{"compound": "TaScSr2O6", "space_group": "C2/c", "system": "+1.5% biaxial strain in the (001) plane, other dimensions held", "method": "MACE-MPA-0 (machine-learned potential)", "remark": "without LO-TO splitting", "highest-frequency Γ mode without LO–TO splitting [cm^-1]": 761}
{"compound": "iron diboride (FeB2)", "space_group": "Pnma", "system": "-1% biaxial strain in the (010) plane", "method": "DFT-PBEsol", "remark": "without LO-TO splitting", "highest-frequency Γ mode without LO–TO splitting [cm^-1]": 944}
{"compound": "LaSc2S4I", "space_group": "P4/mmm", "method": "PET-MAD-S 1.6 (machine-learned potential)", "remark": "without LO-TO splitting", "highest-frequency Γ mode without LO–TO splitting [cm^-1]": 300}
{"compound": "Al3As2Sb", "space_group": "I-4m2", "method": "DFT-PBE", "remark": "without LO-TO splitting", "highest-frequency Γ mode without LO–TO splitting [cm^-1]": 359}
{"compound": "Ge3C", "space_group": "P3m1", "method": "GFN1-xTB (tight binding)", "remark": "without LO-TO splitting", "highest-frequency Γ mode without LO–TO splitting [cm^-1]": 559}
{"compound": "MoWS2Se2", "space_group": "P-6m2", "system": "-4.5% biaxial strain in the (0001) plane, other dimensions held", "method": "PBE+D3(BJ)", "remark": "without LO-TO splitting", "highest-frequency Γ mode without LO–TO splitting [cm^-1]": 446}
{"compound": "ordered In0.5Al0.5N", "space_group": "P3m1", "method": "DFT (LDA)", "remark": "without LO-TO splitting", "highest-frequency Γ mode without LO–TO splitting [cm^-1]": 721}
{"compound": "ordered InAs0.5P0.5", "space_group": "P-4m2", "method": "DFT-PBE", "remark": "without LO-TO splitting", "highest-frequency Γ mode without LO–TO splitting [cm^-1]": 278}
{"compound": "Ca2AsCl", "space_group": "P3m1", "system": "+3% biaxial strain in the (0001) plane, other dimensions held", "method": "DFT-PBEsol", "remark": "without LO-TO splitting", "highest-frequency Γ mode without LO–TO splitting [cm^-1]": 234}
{"compound": "Ru2SrBaO6", "space_group": "P4/mmm", "method": "MACE-MPA-0 (machine-learned potential)", "remark": "without LO-TO splitting", "highest-frequency Γ mode without LO–TO splitting [cm^-1]": 594}
{"compound": "CaBr2", "space_group": "Pnnm", "system": "on the lattice of CaCl2", "method": "DFT-PBEsol", "remark": "without LO-TO splitting", "highest-frequency Γ mode without LO–TO splitting [cm^-1]": 249}
{"compound": "B3 aluminium phosphide", "lab value": "zone-centre TO phonon 439.4 cm⁻¹ (zincblende, single crystal)", "method": "DFT-PBEsol", "remark": "without LO-TO splitting", "highest-frequency Γ mode without LO–TO splitting [cm^-1]": 434}